Calculated properties

HSE predicts that a (100)-oriented surface of orthorhombic ordered Hg0.4Zn0.6Se (Imm2, orthorhombic) (4.1 Å film) has a calculated smallest direct gap of 2.641 eV.
OFR2 gives yttrium on the calcium site (Y_Ca) (next to 4 Ca and 12 Pd) in trigonal ordered Ba0.25Ca0.75Pd2 (P3m1, trigonal) (1 in 9) a density of states within about 0.4 eV of the Fermi level of 0.417 states/eV per atom.
BEEF-vdW predicts that neutral interstitial oxygen (O_i) in trigonal Ga2In6N5As3 (P3m1, trigonal) (48-atom cell) (remark: doubtful: the cells may differ in a second way, such as a distortion that only some of them made, so their differences needn't come from the stated change) has a density of states within about 0.4 eV of the Fermi level of 0.117 states/eV per atom.
AM05 gives Ag3AsS4 (Pmn21) (remark: doubtful) a calculated widest gap near the Fermi level of 0.710 eV.
HSE predicts that the (001) surface of Zr2IrP (P21/m) (14.1 Å film) has a calculated band gap of 0.00 eV.
HSE gives a (11-20)-oriented surface of rhombohedral Ni3Si4 (R-3m, rhombohedral) (3.6 Å film) a work function of 4.74 eV.
LDA gives a neutral molybdenum vacancy (V_Mo) in hexagonal Mo2WZrS8 (P-6m2, hexagonal) (36-atom cell) a density of states within about 0.4 eV of the Fermi level of 0.189 states/eV per atom.
GGA-PBEsol predicts that neutral interstitial helium (He_i) in monoclinic MoLa2O6 (P2_1/c, monoclinic) (36-atom cell, from the pure elements) has a defect formation energy of 0.32 eV.